First-principles data

When Co(acac)3 adsorbed on Si-terminated CoSi2(111) precovered with 6.1 H per nm² (1.49 nm² cell, acac: acetylacetonate) is calculated with rev-vdW-DF2, the d_min(C–Si), adsorbate C to surface Si is 2.00 angstrom, the d_min(C–Co), adsorbate C to surface Co is 2.09 angstrom, the d_min(O–Si), adsorbate O to surface Si is 1.76 angstrom, the longest C–C bond in the adsorbed species is 1.53 angstrom, the largest Co-O bond length inside the adsorbate is 1.99 angstrom and the largest C-O bond length inside the adsorbate is 1.48 angstrom.